harmonic transition-state theory on optB88-vdW//rev-vdW-DF2 gives the reaction Ni(iPr-dad)2* → Ni(CH3CH(CH2)NCHCHNCH(CH3)CH3)(iPr-dad)* + H* on Al-terminated NiAl(100) (iPr-dad: 1,4-diisopropyl-1,4-diazabutadiene) (remark: the same calculation in rev-vdW-DF2 missed its lab check on barriers) a log10 of the forward rate coefficient in s⁻¹ at 200 °C of 1.6, a log10 of the forward rate coefficient in s⁻¹ at 300 °C of 3.5, a log10 of the forward rate coefficient in s⁻¹ at 400 °C of 4.9, a log10 of the reverse rate constant in s⁻¹ at 300 °C, per site at unit coverages of -33.1 and a log₁₀ of the surface reaction probability per collision from the gas phase at 300 °C of 0.0. r2SCAN+rVV10 on rev-vdW-DF2 geometries predicts that an ordered monolayer of the phosphonic acid C6H7O3P (R-PO(OH)2 → RPO3H* + ½ H2, R = phenyl) on adsorbate-free θ-phase TaN(0001) with Ta as the top layer (coverage 4.48 molecules nm⁻², 2 per surface cell) (remark: not checked against measurements) has a bare-surface work function Φ0 of 5.24 eV.